Crystal & Functional & Remark & Result \\
\hline
amorphous Ga14Ge29Te57 (at.%) & a learned potential & - & density 5.292 g cm⁻³; atomic number density ρ0 30.777 atoms/nm³; average coordination number 3.038 \\
amorphous Si60Y23Zr17 oxynitride with 29% N & r2SCAN+rVV10 & a learned potential made the glass & density 3.829 g cm⁻³; elastic modulus 115.655 GPa; mean cationic coordination number ⟨CN⟩ 4.898; average nearest-neighbor bond length 1.977 Å; formation energy relative to the pure elements -2.688 eV atom⁻¹ \\
amorphous In53Zn28Ga19 oxide & r2SCAN+rVV10 & a learned potential made the glass & density 6.245 g cm⁻³; elastic modulus 101.121 GPa; mean cationic coordination number ⟨CN⟩ 4.992; average nearest-neighbor bond length 2.068 Å; formation energy relative to the pure elements -1.757 eV atom⁻¹ \\
amorphous Ge16As21Sb24Se39 (at.%) & r2SCAN+rVV10 & a learned potential made the glass & density 4.998 g cm⁻³; elastic modulus 24.000 GPa; average coordination number 2.853; average nearest-neighbor bond length 2.555 Å; formation energy relative to the pure elements -0.069 eV atom⁻¹ \\
amorphous In5Ge23Te72 (at.%) & r2SCAN+rVV10 & a learned potential made the glass & density 5.45 g cm⁻³ \\
amorphous Si78Zr22 oxynitride with 21% N & r2SCAN+rVV10 & a learned potential made the glass & density 3.20 g cm⁻³ \\
amorphous Si20Te80 & r2SCAN+rVV10 & a learned potential made the glass & density 4.91 g cm⁻³ \\
amorphous Zr53Nb22B25 (at.%) & r²SCAN & a learned potential made the glass & density 6.64 g cm⁻³ \\